DFT results

[r2SCAN meta-GGA] hexagonal Y(OH)3 (P63/m): Vzz at the Y nucleus = -4.42 ×10²¹ V/m², EFG asymmetry parameter η at the Y site = 0.00, Vzz at the O nucleus = 12.7 ×10²¹ V/m², EFG asymmetry parameter η at the O site = 0.05, absolute value of the nuclear quadrupole coupling constant of oxygen = 7.87 MHz, highest ν_NQR(O) = 2.36 MHz
[HSE06 hybrid DFT] HoTbN2 (R-3m, No. 166) (remark: 4f levels left out): calculated direct band gap = 1.26 eV
[r²SCAN+rVV10] MoTa4S10 (Cm, No. 8) (remark: metallic, and in good metals electrons carry most of the heat): B/G = 1.57, longitudinal speed of sound = 3.94 km/s, transverse speed of sound = 2.31 km/s, average sound velocity = 2.56 km/s, Debye temperature TD = 284 K, κL,min = 0.66 W/m-K
[r²SCAN+rVV10] Y8CAs3Te4 (R-3m, No. 166): bulk resistivity times mean free path along the axis where the product is largest = 40.4 ×10⁻¹⁶ Ω m²
[r²SCAN+rVV10] CdHg2Te2S (Cmc21, No. 36): a-axis hole effective mass = 0.59 m₀, effective hole mass parallel to b = 0.74 m₀, mh* (∥ c) = 1.1 m₀
[r2SCAN meta-GGA] TcRbF5 (C2/c, No. 15): mean atoms-in-molecules (AIM) basin volume for Rb = 25.8 Å³, mean atoms-in-molecules (AIM) basin volume for Tc = 10.6 Å³, mean atoms-in-molecules (AIM) basin volume for F = 15.9 Å³
[r²SCAN shifted to the HSE06 gap] ordered K0.5Li0.5F (P4/nmm, No. 129): direct absorption onset at α = 1 μm⁻¹ = 9.16 eV, calculated absorption onset energy minus bandgap = 0.26 eV, direct absorption onset at α = 10 μm⁻¹ = 9.73 eV, α at 589 nm (direct transitions only) = 0.00 per μm, photovoltaic efficiency limit of a 0.5 μm film from direct optical transitions = 0.0 %
[r²SCAN+U] Cs5PuO6 (C2/m): total magnetic moment per atom = 0.08 μB per atom